Within r²SCAN, ZrTiNi2Ge4 in P4mm (at 20 GPa) is found to have an atomic volume of 14 A^3/atom.

Bi₂Li₅Rb in P3m1, no. 156 was studied in HSE06, where its calculated smallest valence-to-conduction band gap at the same k-point equals 0.271 eV.

Within vdW-DF-C09, Cd4S2SeTe in Amm2 (remark: without LO-TO splitting) is found to have a highest phonon wavenumber at q = 0 (without LO–TO splitting) of 281 cm⁻¹.

Within HISS, phi-In₂Ag in I4/mcm, no. 140 (-1.5% (110) biaxial strain) is found to have a wavenumber of the lowest-lying optical phonon at the Brillouin zone centre (negative if imaginary) of 52.32 cm⁻¹.

Within r²SCAN, TaScB₄ in Immm, no. 71 is found to have an E_f of -1.0 eV per atom.

Within GGA-PBEsol, Na2InGaS4 in I-4 is found to have an E_f of -0.9 eV per atom.

Within GGA-PBEsol, AlGa₄Sb₅ in R3m, no. 160 is found to have an atomic volume of 29 A^3/atom.

Au₂AsPO₈ in C2, no. 5 was studied in r²SCAN, where its static dielectric constant ε_0 equals 6.